Simulation summary

At the r²SCAN level, an In atom (bonded to 5 O; 3.49 Å from the defect) at interstitial H (charge -1; as H on metal; nearest metals Zn at 1.7 Å, Zn at 1.7 Å, Ga at 2.8 Å, Zn at 3.4 Å and Ga at 3.5 Å) in InGaZnO$_4$ in the amorphous phase (remark: such values missed their lab check, which had only other elements; a learned potential made the glass; usually not the lowest form at this charge; includes a lasting rearrangement of the glass) shows a quadrupole coupling C_Q of ¹¹⁵In of 268 MHz and a field-gradient asymmetry η of 0.26.